According to r2SCAN meta-GGA, Mg2Hg2S3Te (Pmmm) has a mean density of states in a window of roughly ±0.2 eV centred on EF of 0.151 states/eV per atom.

At the rev-vdW-DF2 level, TaS2 (R-3m) shows a mean density of states in a window of roughly ±0.2 eV centred on EF of 0.506 states/eV per atom.

According to PBEsol+DMFT, BaSrLuFeO6 (F-43m) has a largest long-lived d-shell local moment in the paramagnetic state of 2.896 Bohr magnetons and a maximum instantaneous local moment of a d shell of 3.154 Bohr magnetons.

According to DFT (PBEsol), A15 V3Si (+0.75% uniaxial strain along [111]) has a mean density of states in a window of roughly ±0.2 eV centred on EF of 1.508 states/eV per atom, a total energy per atom referenced to zero strain of 0.375 meV atom⁻¹ and a uniaxial tensile stress (negative in compression) of 1.358 GPa.

According to SCAN, PdIn2 (Fm-3m) (remark: doubtful: it includes the strain energy of another functional's geometry) has a formation energy per atom of -0.49 eV atom⁻¹.

According to PET-OMat-S (machine-learned potential), NiGeO2 (P1) has a VRH shear modulus G of 38.86 GPa, an E_VRH of 99.16 GPa, a νH of 0.276, a longitudinal acoustic velocity (polycrystalline average) of 4.869 km s⁻¹, a vt (polycrystal) of 2.708 km s⁻¹ and a θD from the mean sound velocity of 383.9 K.

At the HSE06 hybrid DFT level, TaSn2 (P6422) shows a calculated bandgap energy of 0.00 eV.

At the DFT-LDA level, nickelphosphide (Ni3P) (+1.2% uniaxial strain along [001]) shows a mean density of states in a window of roughly ±0.4 eV centred on EF of 0.654 states/eV per atom.

At the DFT (PBEsol) level, CrCu5P (P4/mmm) (remark: not the ground state) shows a net spin moment of 0.59 μB/atom.

At the r2SCAN+rVV10 level, W4Ni3 (P6/mmm) shows an average volume per atom of 13.3 A^3/atom.

At the HSE06 hybrid DFT level, PdHgIn4 (P4/mmm) (on the lattice of PdZnIn4) shows a calculated bandgap energy of 0.00 eV.

At the r2SCAN+D3(BJ) level, NaTlBr2Cl2 (Cm) shows an average volume per atom of 28.1 A^3/atom.

According to PET-OMAD-S (machine-learned potential), CsGeTaS5 (P-1) has an average volume per atom of 26.0 A^3/atom.

At the r2SCAN+rVV10 level, GeC (P3m1) (-1% biaxial strain in the (0001) plane) shows a lattice constant a of 2.851 Å, a c-axis length of 10.62 Å, a mass per unit volume of 5.636 g/cm3, a mean distance to the closest neighbouring atom of 1.862 Å, a shortest C–neighbor distance in the first coordination shell of 1.712 Å and a maximum first-shell bond length around carbon of 1.976 Å.

At the r2SCAN meta-GGA level, Ti6SiGe5 (C2) shows a mean density of states in a window of roughly ±0.4 eV centred on EF of 0.489 states/eV per atom.

At the SevenNet-0 (machine-learned potential) level, ScAu4Sn (F-43m) shows a lowest optical-branch frequency at the BZ center (negative for an imaginary mode) of -43.57 cm⁻¹.